Computed values

a slab model of the tetragonal HfO2 (100) surface (P42/nmc, free-standing, 8 cation layers) (hkl in the 3.6 × 3.6 × 5.2 Å cell setting, 1×2 surface supercell, pristine surfaces) was studied in one-shot HSE06 on r2SCAN+rVV10 orbitals and geometries (remark: not checked against measurements; it may have no barrier to the lower form; only metastable; the k-mesh can miss a band edge), where its electron affinity (from the bulk band edge, face with the higher vacuum level) equals 1.63 eV and its electron affinity (from the bulk band edge, face with the lower vacuum level) equals 1.16 eV.